First-principles data

NbTiSi [I4/mmm], in the unit cell of HfTiSi
functional: DFT (LDA)
computed band gap: 0.00 eV

BaLiSi [P63/mmc]
functional: AM05
density of states within about 0.2 eV of the Fermi level: 1.530 states/eV per atom

Nb6Pt3Cu2Ni [C2/m]
functional: DFT (PBEsol)
volume: 15.1 Å³ per atom

MgRh2Ga [Fm-3m]
functional: DFT (r2SCAN)
electron-phonon coupling constant λ: 0.108
electrons' mean free path at 300 K: 34.15 nm